Calculated properties

RPBE on rescaled r²SCAN geometries predicts that bromine trapped by the titanium vacancy in TiAl₃ (space group I4/mmm) (remark: not checked against measurements) has a log10 of the vacancy-to-host-atom ratio at which half of the bromine is trapped at 100 °C of -45.0, a log10 of the vacancy-to-host-atom ratio at which half of the bromine is trapped at 400 °C of -25.0 and a log10 of the vacancy-to-host-atom ratio at which half of the bromine is trapped at 800 °C of -15.7.

PBEsol on rescaled r²SCAN geometries predicts that bromine trapped by the silicon vacancy in Mo₃Si (space group Pm3̄n) (remark: not checked against measurements; the small cell strains the interstitial, raising its energy) has a log10 of the vacancy-to-host-atom ratio at which half of the bromine is trapped at 100 °C of -112.9, a log10 of the vacancy-to-host-atom ratio at which half of the bromine is trapped at 400 °C of -63.0 and a log10 of the vacancy-to-host-atom ratio at which half of the bromine is trapped at 800 °C of -39.8.